With DFT (PBEsol), we obtain for the point defect Mn_In in bixbyite diindium trioxide (In(C2) site, +1 charge state, 3 unpaired electrons) a Mn self-force constant along the softest principal axis of 17.9 eV/Å², an on-site force constant of Mn along the intermediate principal axis of 19.3 eV/Å² and a largest eigenvalue of the on-site force-constant matrix of Mn of 20.8 eV/Å².
Calculations on the point defect Mn_i in 3C-carborundum (charge state +1) with r2SCAN meta-GGA yield a direction-independent on-site spring constant k of manganese of 37.1 eV/Å².
Calculations on the point defect Mn_Ga in gallium mononitride (defect charge +2, spin magnetic moment 2 μ_B) with DFT (PBEsol) (remark: from a small supercell, whose images affect the defect strongly) yield a Mn self-force constant along the softest principal axis of 25.8 eV/Å², an on-site force constant of Mn along the intermediate principal axis of 27.0 eV/Å² and a largest eigenvalue of the on-site force-constant matrix of Mn of 27.0 eV/Å².